ωB97M-V/SMD//B3LYP-D4 predicts that TS3 for Ga-O bond rupture in Ga(OH)F(H2O)-OGa(OH)2(H2O), a cluster representing Ga2O3, by HF together with H3O⁺ in aqueous solution (3 further explicit waters, etchant at 1 mol/L, its parts already together, a path on which the metal first binds the new group; at this point: Ga-O breaks) has an intrinsic atomic orbital charge on the central Ga of 1.45 e and an intrinsic atomic orbital charge on the leaving O of -0.68 e.